Computed values

gas-phase reaction MoOCl3 + SiH4 → Mo(O)HCl2 + SiH3Cl by CCSD(T)//PBE0-D3(BJ) (remark: not checked against measurements) → enthalpy of reaction at 298 K -1.0 kJ mol⁻¹
the reaction cyclo[CH(O)CHCHCHCH]* → (Cp)* + O* on Ni(111) by optB88-vdW//rev-vdW-DF2 (remark: the same calculation in rev-vdW-DF2 missed its lab check) → activation barrier relative to the adsorbed reactant 0.41 eV
β-silicon nitride, V_N, charge -1, on the N site with 3 Si at 1.73 to 1.74 Å, atom: N with 3 Si at 1.68 to 1.73 Å, 3.1 Å from the defect by r2SCAN ΔSCF (remark: such values missed their lab check) → nitrogen 1s core-electron binding energy minus its value at the same site in the defect-free lattice -1.08 eV, N 1s BE shift referenced to the mean over N sites in the pristine host -0.98 eV, initial-state N 1s binding-energy shift with respect to the corresponding site in the pristine crystal -1.02 eV, final-state contribution to the N 1s core-level shift relative to the same site in the perfect crystal -0.06 eV
rhombohedral Sb2Te3 (R-3m), interstitial As by DD-RSH-CAM → minimum As–Te interatomic distance in charge state -1 2.56 Å
Al(CH₃)₂ClF* fragmentation step giving Al(CH₃)ClF* + CH₃* on a RhAl(110) slab with an Al/Rh mixed termination by harmonic transition-state theory on optB88-vdW//rev-vdW-DF2 (remark: the same calculation in rev-vdW-DF2 missed its lab check on barriers; an earlier saddle may be higher) → log10 of the forward rate constant in s⁻¹ at 200 °C 7.8, log10 of the forward rate constant in s⁻¹ at 300 °C 8.4, log10 of the forward rate constant in s⁻¹ at 400 °C 8.9, log10 kb (s⁻¹ per site, unit coverages) at 300 °C 6.4
Si dangling bond with mixed back-bonding (two O, one Si) near SiO₂-covered Si(001), model 2, 0.9 Å into the amorphous SiO2 from interface 1, total charge 0, reaction: Si• + H2O → Si-OH + H by hybrid DFT (HSE06) (remark: one path at one site in one model; the bonds that change differ from those named; not checked against measurements) → apparent activation energy relative to the separated neutral dangling bond and gas-phase H₂O 0.59 eV, final-state energy relative to the isolated neutral dangling bond and gas-phase H₂O -0.06 eV
the gas-phase reaction Pt(mmp)2 → Pt(mmp) + mmp, mmp: 1-methoxy-2-methyl-2-propoxo by a collision-limit estimate on PBE0-D3(BJ) (remark: not checked against measurements) → upper-limit estimate of log10(k∞ / s⁻¹) at T = 200 °C -20.3, upper-limit estimate of log10(k∞ / s⁻¹) at T = 300 °C -12.8, upper-limit estimate of log10(k∞ / s⁻¹) at T = 400 °C -7.6
a-SiO₂ surface at a coverage of 4.1 OH/nm², band of the O-H stretch of hydrogen-bonded OH bonded to Si (the 3rd highest in wavenumber of 3 such; one mode per cell) at the reacting site after the step O-H* + SiMe3(NMe2) → O-SiMe2(NMe2)* + CH4, 1.5 nm² supercell by DFT-PBEsol (remark: one small patch, and a learned potential made the glass; the product may have lower forms) → average length of the bonds undergoing the stretching vibration 1.117 Å
a-InGaZnO₄, O atom (neighbours Ga at 1.90 Å (which has 5 O), Zn at 2.03 Å (5 O), In at 2.08 Å (4 O); 2.6 Å from the defect) at an O vacancy holding one H (charge +1; as H on metal; the missing O was bonded to 2 In, 1 Ga and 1 Zn; nearest metals In at 2.0 Å, Zn at 2.1 Å, Ga at 2.2 Å, In at 2.8 Å and Zn at 3.2 Å) by HSE06 ΔSCF on r2SCAN geometries (remark: not checked against measurements; a learned potential made the glass; without the cell's charged background, about 0.2 eV higher per unit of positive charge) → O 1s core-level binding energy shift relative to the O average in the defect-free film -0.19 eV
gas-phase reaction Ir(acac)(cod) → Ir(cod) + acac, acac: acetylacetonate, cod: 1,5-cyclooctadiene by a collision-limit estimate on ωB97M(2)//PBE0-D3(BJ) with Lindemann falloff (remark: not checked against measurements) → log10(k_max / s⁻¹) at 300 °C in 100 Pa N₂, with k_max an upper bound on the rate constant -25.1
hydroxylated α-Al₂O₃(0001) slab carrying 15.3 bridging OH groups per square nanometer of surface, Si atom (bonded to 3 Cl and Si, and to O of the surface) of intact adsorbed Si2Cl6, coverage = 0.73/nm2 by HSE06 ΔSCF on r2SCAN+rVV10 geometries (remark: its lab check passed, but had no case like this; partly dissociated, with a bond stretched by over 18%; a bond of the surface opens) → EB(Si 2p3/2) (adsorbate-free surface E_vac = 0, calibrated to one experimental line) 106.34 eV
hydroxylated wurtzite ZnO(0001), with 5.6 bridging OH per nm², after adsorbing 3.7 HCl per nm², reaction HCl(g) → HCl(surface, split or whole), 1.08 nm² cell by rev-vdW-DF2//r2SCAN+rVV10 (remark: not checked against measurements; a rebuilt layer, which a real surface needn't reach; the polar slab has an unscreened field) → average ΔE of reaction over the coverage range from zero to the present coverage -2.03 eV, average ΔE of reaction over the coverage range from 1.9 per nm² to the present coverage -1.86 eV
W at the Σ11 (332) symmetric tilt grain boundary about [11̄0] in bcc Mo, 0.93 nm² per solute atom by DFT (r2SCAN) (remark: not checked against measurements) → FS segregation energy with the solute in its most stable site on either fracture surface, substitutional site in bulk Mo as zero (negative = bound) 0.01 eV
P21/c monoclinic ZrO₂ with 12.5% Y and 6.25% Ti cation-site substitution and 3.12% compensating O-site vacancies, zero stress, one Zr₂₆Y₄Ti₂O₆₂ special quasirandom structure (SQS) by hybrid DFT (HSE06) → εr^S (static, mean) 20.4, smallest principal component of the clamped static dielectric tensor 16.7, intermediate principal static dielectric constant at constant strain 20.7, ε_max^S (static, largest principal value) 23.9
gas-phase fragmentation of the MoCl₄I⁻ anion to MoCl₄⁻ and atomic iodine by ωB97M-V//ωB97X-D3(BJ) (remark: not checked against measurements; unsure, as CCSD(T) disagrees) → dissociation energy (T = 0 K) 1.84 eV
GaEt3 adsorbed on bare NiSi(010), in the setting Pnma, whose b is the shortest axis, coverage 0.89 per nm², intact by r2SCAN+rVV10 (remark: partly dissociated, with a bond stretched by over 18%; the thin slab distorts; the surface is metastable, as it has a lower form; at best metastable, as a reacted form is lower in r2SCAN+rVV10) → substrate deformation energy E_def,sub 0.30 eV, E(adsorbate in adsorbed geometry) − E(relaxed free adsorbate) 1.78 eV, adsorbate-surface interaction energy relative to the deformed fragments -3.65 eV, nonlocal dispersion contribution to the adsorption energy -0.70 eV